Computed values

Calculations on orthorhombic PaLaKS₄ in Imma with r²SCAN+rVV10 yield a magnitude of the Pa spin magnetic moment with spin-orbit coupling of 0.84 μ_B and a net μ_spin (SOC) of 0.93 μB per formula unit.
With DFT (r2SCAN), we obtain for La21Mn8C12Sb7 in Fm-3m a magnitude of the Mn spin magnetic moment with spin-orbit coupling of 2.38 μ_B.